DFT results

Within DFT-HSE06, Cd5S3Te2 [No. 119] (uniaxially strained by -2.25% along [001]) is found to have a theoretical smallest direct gap of 1.402 eV, an energy relative to the unstrained cell of 1.112 meV/atom and a uniaxial stress, positive in tension of -0.526 GPa.

Ba2HfSe4 [No. 139] was studied in HSE12, where its theoretical smallest direct gap equals 1.609 eV.

Within DFT (LDA), In3BP4 [Amm2] (on the lattice of Ga3BP4) (remark: doubtful: the gap is so narrow that the bands may be crossed or inverted) is found to have a theoretical smallest direct gap of 0.223 eV.

NaZnIrH6 [F-43m] was studied in DFT-r2SCAN, where its theoretical smallest direct gap equals 3.955 eV.

Cs3TaSe2Po2 [No. 42] was studied in revM06, where its theoretical smallest direct gap equals 3.756 eV.

InAlPSb [No. 156] (in the unit cell of InAlAsSb) was studied in TASK, where its theoretical smallest direct gap equals 0.716 eV.

Within HISS+SOC, Ga4Al3Sb4As3 [No. 160] is found to have a theoretical smallest direct gap of 0.382 eV.

Within r²SCAN+D3(BJ), Cd2MgSe2Te [No. 156] is found to have a theoretical smallest direct gap of 1.205 eV.

Within DFT-PBEsol, Li5PO [No. 123] is found to have a theoretical smallest direct gap of 1.207 eV.

BaCaBi2O4I2 [No. 38] (+3% (001) biaxial strain, out-of-plane dimension fixed) was studied in HSEsol, where its theoretical smallest direct gap equals 3.864 eV.

Within DFT-HSE06, MnGaSn [No. 107] (in the unit cell of MnAlSn) is found to have a theoretical smallest direct gap of 1.730 eV.

Within DFT (LDA), Na2SICl3Br2 [No. 42] (remark: doubtful: it relaxed to a cell whose proportions differ from the given one's by over 8%) is found to have a theoretical smallest direct gap of 1.176 eV.

Within HISS, Li2InAlS2Se2 [No. 1] is found to have a theoretical smallest direct gap of 4.080 eV, a hole mass (harmonic mean over directions) of 0.688 m_e, a shear modulus (Hill average) of 20.30 GPa, a Young's modulus (Hill average) of 52.58 GPa, a Poisson's ratio (Hill average) of 0.295 and a longitudinal speed of sound in a polycrystal of 4.491 km/s.

Within DFT-HSE06, BeMg3Te4 [No. 8] (-1.5% [010] uniaxial strain, lateral dimensions fixed) is found to have a theoretical smallest direct gap of 3.111 eV.

MgHg3S4 [No. 215] was studied in DFT (LDA), where its theoretical smallest direct gap equals 0.517 eV.

YPb2SbO6 [C2/m] was studied in vdW-DF2, where its theoretical smallest direct gap equals 2.445 eV.